Computed values

LDA predicts that trigonal MoZrN2 [No. 164] has a heat of formation of -1.3 eV atom⁻¹.
PBE+U predicts that monoclinic Fe4DyBaO7 [No. 4] has a heat of formation of -2.3 eV atom⁻¹.
PBEsol gives monoclinic Zn2TeS [No. 8] a heat of formation of -0.6 eV atom⁻¹.
rSCAN predicts that rhombohedral NbZrPb2O6 [No. 160] (remark: doubtful: it includes the strain energy of another functional's geometry) has a heat of formation of -2.4 eV atom⁻¹.
WC predicts that tetragonal ScCuCs2Br6 [No. 123] has a heat of formation of -1.7 eV atom⁻¹.
RPBE predicts that monoclinic Al8C3Si3 [No. 8] (remark: doubtful: it includes the strain energy of another functional's geometry) has a heat of formation of 0.2 eV atom⁻¹.
PBEsol gives TiTaNb2Co8 [P3m1] a heat of formation of -0.3 eV atom⁻¹.
PET-MAD-S 1.6+D3(BJ) (machine-learned potential) gives trigonal PtTiRb4Br12 [No. 164] a heat of formation of -1.6 eV atom⁻¹.
TPSS predicts that Al4PAs3 [P3m1] (remark: doubtful: it includes the strain energy of another functional's geometry) has a heat of formation of -0.5 eV atom⁻¹.
PBEsol predicts that rhombohedral ScInO3 [No. 161] has a heat of formation of -2.6 eV atom⁻¹.
MACE-MPA-0+D3(BJ) (machine-learned potential) predicts that cubic perovskite LaScO3 [Pm-3m] has a heat of formation of -3.6 eV atom⁻¹.
RPBE predicts that Ca4Te3Se [Pm-3m] (remark: doubtful: it includes the strain energy of another functional's geometry) has a heat of formation of -1.7 eV atom⁻¹.
vdW-DF predicts that orthorhombic Nb4CN3 [No. 65] has a heat of formation of -1.1 eV atom⁻¹.
PBE gives monoclinic Cd2Mg2Se3Te [No. 8] a heat of formation of -0.9 eV atom⁻¹.
PBEsol gives CaF2 [P42/mnm] a heat of formation of -3.9 eV atom⁻¹. As measured, CaF2 (fluorite, Fm-3m) has a formation enthalpy of -291.5 kcal/mol, or -4.214 eV/atom.
PBE+D3(BJ) predicts that hexagonal niobium ditelluride (NbTe2) [No. 194] has a heat of formation of -0.4 eV atom⁻¹.
PBE+U predicts that Ba2Sr2V3O10 [Fmm2] has a heat of formation of -2.9 eV atom⁻¹.
rVV10 gives trigonal Ge2SbInTe5 [No. 156] a heat of formation of -0.1 eV atom⁻¹.
LDA gives orthorhombic AlIn3P3As [No. 47] a heat of formation of -0.1 eV atom⁻¹.
PET-OMat-S (machine-learned potential) predicts that Co10NiCu [P3m1] has a heat of formation of 0.0 eV atom⁻¹.
MACE-MPA-0 (machine-learned potential) gives rhombohedral Cu4PtCo2 [No. 160] a heat of formation of 0.1 eV atom⁻¹.
BLYP predicts that AuAlTe2 [P3m1] has a heat of formation of -0.3 eV atom⁻¹.
LAK predicts that trigonal HgCd7Se8 [No. 156] (remark: doubtful: it includes the strain energy of another functional's geometry) has a heat of formation of -0.7 eV atom⁻¹.
r2SCAN predicts that monoclinic Ga3In2N5 [No. 5] (remark: doubtful: it includes the strain energy of another functional's geometry) has a heat of formation of -0.4 eV atom⁻¹.
SevenNet-0 (machine-learned potential) predicts that orthorhombic Ru2PS [No. 25] (remark: doubtful: it relaxed to a cell whose proportions differ from the given one's by over 8%) has a heat of formation of -0.4 eV atom⁻¹.
PBE predicts that Sc2O3 [C2/m] (remark: doubtful: it includes the strain energy of another functional's geometry) has a heat of formation of -3.6 eV atom⁻¹. Measurements on Sc2O3 (Ia-3) find a formation enthalpy of -1909.9 kJ/mol, or -3.959 eV/atom (298 K).
r2SCAN predicts that thortveitite-type cadmium pyroarsenate [No. 12] has a heat of formation of -1.4 eV atom⁻¹.
PBE+rVV10L predicts that tetragonal Nb2SrSnO6 [No. 123] (remark: doubtful: it includes the strain energy of another functional's geometry) has a heat of formation of -2.5 eV atom⁻¹.
r2SCAN gives tetragonal Ti2HfSr3O9 [No. 123] a heat of formation of -3.6 eV atom⁻¹.
PBE+D3(BJ) gives orthorhombic GeSiP2Cl2 [No. 25] a heat of formation of 0.0 eV atom⁻¹.
MACE-MPA-0 (machine-learned potential) gives trigonal Sn3Ag2Au3Pd4 [No. 164] a heat of formation of -0.3 eV atom⁻¹.
LDA predicts that tetragonal SnCdMg2O4 [No. 99] (remark: doubtful: it includes the strain energy of another functional's geometry) has a heat of formation of -1.8 eV atom⁻¹.